Computed values

compound & case & functional & remark & result \\
\hline
InGaZnO4 in the amorphous state & O atom (bonded to 2 In and 1 Ga; 3.54 Å from the defect) at an O vacancy holding one H (charge -1; as H on metal; the missing O was bonded to 2 Ga and 1 Zn; nearest metals Ga at 1.4 Å, Zn at 1.9 Å, Ga at 2.3 Å, Ga at 3.0 Å and Zn at 3.4 Å) & r2SCAN & such values missed their lab check; a learned potential made the glass; it may ionize in a larger cell; metals trap two of the electrons, and in HSE06 such forms are almost never as stable as charge +1 & quadrupole coupling C_Q of ¹⁷O 4.49 MHz; field-gradient asymmetry η 0.19 \\
non-crystalline In-Ga oxide of metal composition In:Ga = 2:1 & O atom (bonded to 1 In and 2 Ga; to 2 In and 2 Ga without the defect; 2.09 Å from the defect) at interstitial H (charge -1; as a hydroxyl; nearest metals Ga at 2.5 Å, In at 2.6 Å, In at 2.7 Å, Ga at 2.8 Å and In at 3.5 Å) & HSE06 on r²SCAN geometries & such values missed their lab check; a learned potential made the glass; it may ionize in a larger cell; metals trap two of the electrons, and in HSE06 such forms are almost never as stable as charge +1 & quadrupole coupling C_Q of ¹⁷O -4.37 MHz \\
Ga2O3 in the amorphous state & O atom (bonded to 3 Ga; 2.74 Å from the defect) at an O vacancy holding two H (charge 0; as two H on metals; the missing O was bonded to 3 Ga; nearest metals Ga at 1.9 Å, Ga at 2.2 Å, Ga at 2.6 Å, Ga at 2.7 Å and Ga at 2.9 Å) & r2SCAN & such values missed their lab check; a learned potential made the glass & quadrupole coupling C_Q of ¹⁷O 3.47 MHz; field-gradient asymmetry η 0.06 \\
non-crystalline In-Ga oxide of metal composition In:Ga = 1:2 & O atom (bonded to 1 In and 2 Ga; 2.91 Å from the defect) at interstitial H (charge +1; as a hydroxyl; nearest metals Ga at 2.5 Å, In at 2.6 Å, Ga at 2.7 Å, Ga at 2.8 Å and In at 3.2 Å) & r2SCAN & such values missed their lab check; a learned potential made the glass & quadrupole coupling C_Q of ¹⁷O 6.15 MHz; field-gradient asymmetry η 0.19 \\
amorphous InGaZnO_x (In/Ga/Zn molar ratio 1/3/6) & O atom (bonded to 4 Zn; 2.49 Å from the defect) at an O vacancy with one H 2.5 Å away (charge -1; as H on metal; the missing O was bonded to 1 Ga and 2 Zn; the metals nearest to the vacant site are Zn at 1.3 Å, Ga at 1.7 Å, Ga at 2.8 Å, Zn at 2.9 Å and Zn at 3.4 Å) & LAK on r²SCAN geometries & such values missed their lab check; a learned potential made the glass; metals trap two of the electrons, and in HSE06 such forms are almost never as stable as charge +1 & quadrupole coupling C_Q of ¹⁷O 2.04 MHz \\
amorphous In-Ga-Zn oxide (In:Ga:Zn = 1:2:1) & O atom (bonded to 2 Ga and 1 Zn; 3.17 Å from the defect) at an O vacancy (charge 0; the missing O was bonded to 1 In and 2 Ga; nearest metals Ga at 1.6 Å, Ga at 1.6 Å, In at 2.9 Å, Ga at 3.1 Å and Zn at 3.1 Å) & HSE06 on r²SCAN geometries & such values missed their lab check; a learned potential made the glass & quadrupole coupling C_Q of ¹⁷O -4.98 MHz \\
non-crystalline In-Ga oxide of metal composition In:Ga = 1:5 & O atom (bonded to 3 Ga at 1.84 to 2.08 Å) (the lower in coupling of 2 such), sample 8, generated by quenching, no defect introduced & HSE06 on r²SCAN geometries & such values missed their lab check; a learned potential made the glass & quadrupole coupling C_Q of ¹⁷O 4.79 MHz \\
amorphous InGaZnO_x (In/Ga/Zn molar ratio 2/3/1) & O atom (bonded to 3 Ga; 3.44 Å from the defect) at interstitial H (charge +1; as a hydroxyl; nearest metals Ga at 2.5 Å, In at 2.6 Å, Ga at 2.7 Å, In at 2.9 Å and Ga at 2.9 Å) & r2SCAN & such values missed their lab check; a learned potential made the glass & quadrupole coupling C_Q of ¹⁷O 5.97 MHz; field-gradient asymmetry η 0.08 \\
non-crystalline In-Zn oxide of metal composition In:Zn = 1:5 & O atom (bonded to 4 Zn at 1.92 to 2.11 Å), sample 4, generated by quenching, no defect introduced & r2SCAN & such values missed their lab check; a learned potential made the glass & quadrupole coupling C_Q of ¹⁷O -1.95 MHz; field-gradient asymmetry η 0.13 \\
amorphous In-Ga-Zn oxide (In:Ga:Zn = 1:1:2) & O atom (neighbours Ga at 1.83 Å (which has 4 O), Zn at 1.89 Å (3 O), In at 2.11 Å (5 O); 3.67 Å from the defect) at an O vacancy (charge +2; the missing O was bonded to 1 In and 2 Zn; nearest metals Zn at 2.0 Å, Zn at 2.4 Å, In at 2.7 Å, Ga at 3.1 Å and Ga at 3.5 Å) & HSE06 on r²SCAN geometries & such values missed their lab check; a learned potential made the glass & quadrupole coupling C_Q of ¹⁷O 5.61 MHz; field-gradient asymmetry η 0.39 \\
non-crystalline Ga-Zn oxide of metal composition Ga:Zn = 2:1 & O atom (neighbours Ga at 1.92 Å (which has 4 O), Zn at 1.95 Å (3 O), Zn at 2.00 Å (4 O), Ga at 2.12 Å (5 O); 2.38 Å from the defect) at an O vacancy holding two H (charge 0; as two H on metals; the missing O was bonded to 2 Ga and 1 Zn; nearest metals Ga at 2.0 Å, Zn at 2.0 Å, Ga at 2.3 Å, Ga at 3.2 Å and Ga at 3.2 Å) & LAK on r²SCAN geometries & such values missed their lab check; a learned potential made the glass; the sign means little, as η is near 1 & quadrupole coupling C_Q of ¹⁷O -2.39 MHz; field-gradient asymmetry η 0.97 \\
amorphous In-Ga-Zn oxide (In:Ga:Zn = 3:1:1) & O atom (bonded to 3 In at 2.08 to 2.17 Å), defect-free, quenched sample 5 & r2SCAN & such values missed their lab check; a learned potential made the glass & quadrupole coupling C_Q of ¹⁷O 4.99 MHz; field-gradient asymmetry η 0.47 \\
amorphous In-Ga-Zn oxide (In:Ga:Zn = 3:2:1) & O atom (bonded to 2 Ga and 2 Zn; 2.71 Å from the defect) at interstitial H (charge +1; as a hydroxyl; nearest metals Ga at 2.2 Å, Ga at 2.4 Å, Zn at 2.5 Å, In at 3.0 Å and In at 3.0 Å) & HSE06 on r²SCAN geometries & such values missed their lab check; a learned potential made the glass & quadrupole coupling C_Q of ¹⁷O 3.65 MHz \\
non-crystalline Ga-Zn oxide of metal composition Ga:Zn = 5:1 & O atom (bonded to 1 Ga and 2 Zn; 3.28 Å from the defect) at an O vacancy holding one H (charge +1; as H on metal; the missing O was bonded to 3 Ga and 1 Zn; nearest metals Ga at 1.7 Å, Ga at 2.1 Å, Ga at 2.3 Å, Zn at 2.8 Å and Ga at 3.5 Å) & r2SCAN & such values missed their lab check; a learned potential made the glass & quadrupole coupling C_Q of ¹⁷O 4.95 MHz; field-gradient asymmetry η 0.68 \\
amorphous InGaZnO_x (In/Ga/Zn molar ratio 1/3/2) & O atom (bonded to 2 Ga and 1 Zn; 3.90 Å from the defect) at an O vacancy holding two H (charge 0; as two H on metals; the missing O was bonded to 2 Ga and 2 Zn; nearest metals Zn at 1.9 Å, Ga at 2.0 Å, Ga at 2.1 Å, Zn at 2.4 Å and Zn at 3.4 Å) & r2SCAN & such values missed their lab check; a learned potential made the glass & quadrupole coupling C_Q of ¹⁷O 5.39 MHz; field-gradient asymmetry η 0.51 \\
non-crystalline Ga-Zn oxide of metal composition Ga:Zn = 1:2 & O atom (bonded to 1 Ga and 3 Zn; 3.69 Å from the defect) at an O vacancy holding one H (charge +1; as H on metal; the missing O was bonded to 1 Ga and 2 Zn; nearest metals Ga at 1.7 Å, Zn at 1.9 Å, Zn at 3.3 Å, Zn at 3.3 Å and Ga at 3.3 Å) & r2SCAN & such values missed their lab check; a learned potential made the glass & quadrupole coupling C_Q of ¹⁷O 2.25 MHz; field-gradient asymmetry η 0.81 \\
amorphous InGaZnO_x (In/Ga/Zn molar ratio 4/1/1) & O atom (bonded to 3 In and 1 Ga; 3.27 Å from the defect) at an O vacancy (charge 0; the missing O was bonded to 3 In and 1 Zn; nearest metals In at 1.9 Å, In at 2.2 Å, Zn at 2.5 Å, In at 2.6 Å and Ga at 3.2 Å) & LAK on r²SCAN geometries & such values missed their lab check; a learned potential made the glass; the sign means little, as η is near 1 & quadrupole coupling C_Q of ¹⁷O -2.00 MHz \\
amorphous InGaZnO_x (In/Ga/Zn molar ratio 1/4/1) & O atom (bonded to 2 Ga and 1 Zn; 3.00 Å from the defect) at an O vacancy (charge 0; the missing O was bonded to 3 Ga; nearest metals Ga at 2.2 Å, Ga at 2.3 Å, Ga at 2.3 Å, Zn at 2.8 Å and Ga at 3.1 Å) & r2SCAN & such values missed their lab check; a learned potential made the glass; includes a lasting rearrangement of the glass & quadrupole coupling C_Q of ¹⁷O 5.06 MHz; field-gradient asymmetry η 0.89 \\
amorphous InGaZnO_x (In/Ga/Zn molar ratio 2/1/3) & O atom (bonded to 1 Ga and 3 Zn; 3.48 Å from the defect) at interstitial H (charge -1; as a hydroxyl; nearest metals Zn at 2.5 Å, Zn at 2.5 Å, In at 2.7 Å, Ga at 2.7 Å and Zn at 3.2 Å) & HSE06 on r²SCAN geometries & such values missed their lab check; a learned potential made the glass; it may ionize in a larger cell; metals trap two of the electrons, and in HSE06 such forms are almost never as stable as charge +1 & quadrupole coupling C_Q of ¹⁷O -1.80 MHz \\
amorphous Ga-Zn oxide (Ga:Zn = 1:1) & O atom (bonded to 1 Ga and 3 Zn; 3.41 Å from the defect) at interstitial H (charge -1; as H on metal; nearest metals Zn at 1.7 Å, Zn at 1.7 Å, Zn at 3.2 Å, Ga at 3.3 Å and Ga at 3.3 Å) & HSE06 on r²SCAN geometries & such values missed their lab check; a learned potential made the glass; usually not the lowest form at this charge & quadrupole coupling C_Q of ¹⁷O -2.87 MHz \\
non-crystalline In-Zn oxide of metal composition In:Zn = 2:1 & O atom (bonded to 3 In and 1 Zn; to 2 In and 2 Zn without the defect; 2.66 Å from the defect) at an O vacancy (charge +2; the missing O was bonded to 3 In; nearest metals In at 2.0 Å, In at 2.0 Å, In at 2.2 Å, In at 3.4 Å and In at 3.4 Å) & r2SCAN & such values missed their lab check; a learned potential made the glass & quadrupole coupling C_Q of ¹⁷O -3.15 MHz; field-gradient asymmetry η 0.20 \\
non-crystalline In-Zn oxide of metal composition In:Zn = 1:1 & O atom (bonded to 2 In and 2 Zn at 2.01 to 2.36 Å), sample 5, generated by quenching, no defect introduced & HSE06 on r²SCAN geometries & such values missed their lab check; a learned potential made the glass & quadrupole coupling C_Q of ¹⁷O 2.15 MHz \\
non-crystalline In-Zn oxide of metal composition In:Zn = 1:2 & O atom (bonded to 3 Zn at 1.86 to 1.90 Å), sample 6, generated by quenching, no defect introduced & r2SCAN & such values missed their lab check; a learned potential made the glass; the sign means little, as η is near 1 & quadrupole coupling C_Q of ¹⁷O -2.96 MHz; field-gradient asymmetry η 0.95 \\
amorphous In-Ga-Zn oxide (In:Ga:Zn = 2:1:1) & O atom (bonded to 1 In, 1 Ga and 1 Zn; 3.40 Å from the defect) at an O vacancy holding one H (charge -1; as H on metal; the missing O was bonded to 1 Ga and 2 Zn; nearest metals Zn at 1.6 Å, Ga at 1.6 Å, Zn at 2.6 Å, Zn at 2.7 Å and Zn at 3.4 Å) & r2SCAN & such values missed their lab check; a learned potential made the glass; it may ionize in a larger cell; metals trap two of the electrons, and in HSE06 such forms are almost never as stable as charge +1 & quadrupole coupling C_Q of ¹⁷O -3.16 MHz; field-gradient asymmetry η 0.40 \\
amorphous InGaZnO_x (In/Ga/Zn molar ratio 5/1/6) & O atom (bonded to 1 In, 1 Ga and 2 Zn; 2.63 Å from the defect) at an O vacancy (charge 0; the missing O was bonded to 1 In, 1 Ga and 2 Zn; nearest metals Ga at 1.4 Å, Zn at 1.6 Å, Zn at 1.7 Å, In at 2.7 Å and Zn at 3.3 Å) & HSE06 on r²SCAN geometries & such values missed their lab check; a learned potential made the glass & quadrupole coupling C_Q of ¹⁷O -2.73 MHz \\
non-crystalline In-Ga oxide of metal composition In:Ga = 1:1 & O atom (bonded to 2 In and 1 Ga at 1.85 to 2.09 Å), sample 5, generated by quenching, no defect introduced & HSE06 on r²SCAN geometries & such values missed their lab check; a learned potential made the glass & quadrupole coupling C_Q of ¹⁷O 6.18 MHz \\
amorphous InGaZnO_x (In/Ga/Zn molar ratio 1/1/4) & O atom (bonded to 1 In, 1 Ga and 2 Zn; 3.43 Å from the defect) at an O vacancy (charge +2; the missing O was bonded to 4 Zn; nearest metals Zn at 1.9 Å, Zn at 2.0 Å, Zn at 2.2 Å, Zn at 2.5 Å and Zn at 3.4 Å) & HSE06 on r²SCAN geometries & such values missed their lab check; a learned potential made the glass; includes a lasting rearrangement of the glass & quadrupole coupling C_Q of ¹⁷O 2.36 MHz \\
non-crystalline In-Zn oxide of metal composition In:Zn = 5:1 & O atom (bonded to 4 In; 2.88 Å from the defect) at an O vacancy holding two H (charge 0; as two H on metals; the missing O was bonded to 3 In; nearest metals In at 1.8 Å, In at 2.3 Å, In at 2.4 Å, In at 3.1 Å and In at 3.3 Å) & HSE06 on r²SCAN geometries & such values missed their lab check; a learned potential made the glass & quadrupole coupling C_Q of ¹⁷O 2.13 MHz \\
non-crystalline Ga-Zn oxide of metal composition Ga:Zn = 1:5 & O atom (bonded to 1 Ga and 3 Zn; 2.72 Å from the defect) at an O vacancy holding one H (charge -1; as H on metal; the missing O was bonded to 1 Ga and 3 Zn; nearest metals Zn at 1.6 Å, Zn at 2.2 Å, Zn at 2.2 Å, Ga at 2.3 Å and Zn at 3.3 Å) & LAK on r²SCAN geometries & such values missed their lab check; a learned potential made the glass; it may ionize in a larger cell; metals trap two of the electrons, and in HSE06 such forms are almost never as stable as charge +1; the sign means little, as η is near 1 & quadrupole coupling C_Q of ¹⁷O -2.98 MHz \\
amorphous InGaZnO_x (In/Ga/Zn molar ratio 3/1/2) & O atom (bonded to 1 In and 2 Ga; 3.63 Å from the defect) at two interstitial H from a split H2 (charge 0; as one H on metal and a hydroxyl; the metals nearest to either H are Zn at 1.6 Å, Zn at 1.9 Å, Ga at 2.3 Å, Zn at 2.5 Å and In at 2.7 Å) & HSE06 on r²SCAN geometries & such values missed their lab check; a learned potential made the glass; includes a lasting rearrangement of the glass & quadrupole coupling C_Q of ¹⁷O 5.84 MHz \\